Computed values

Compound & Case & Method & Remark & Etch product desorption energy [eV] \\
\hline
β-ZrF4(-111) slab & reaction Zr(hfac)* + 3 F* → Zr vacancy + ZrF3(hfac)(g) at a top Zr atom (originally bonded to 6 F), cell area 1.80 nm² & r²SCAN+rVV10 & not checked against measurements & 2.81 \\
fluorinated β-Ga2O3(010), with 11.6 F per nm² & reaction Ga(CH3COO)* + 2 F* → Ga vacancy + GaF2(CH3COO)(g) at a top Ga atom (originally bonded to 3 F and 2 O), 1.37 nm² cell & RPBE//r²SCAN+rVV10 & not checked against measurements; the surface is metastable, as it has a lower form & 2.39 \\
HfF4(100) & reaction Hf(acac)3* + F* → Hf vacancy + HfF(acac)3(g) at a top Hf atom (originally bonded to 6 F), 1.52 nm² cell & HSE06-D3(BJ)//r²SCAN+rVV10 & not checked against measurements; a state may be metastable & 3.63 \\
wurtzite-type ZnO(10-10), clean surface & reaction Zn(acnac)2* + 2 H* (on O) → Zn vacancy holding 2 H + Zn(acnac)2(g) (acnac = 4-iminopent-2-en-2-olate) at a top Zn atom (originally bonded to 3 O), cell area 1.34 nm² & rev-vdW-DF2//r²SCAN+rVV10 & not checked against measurements; a state may be metastable; crowded by its periodic images & 2.79 \\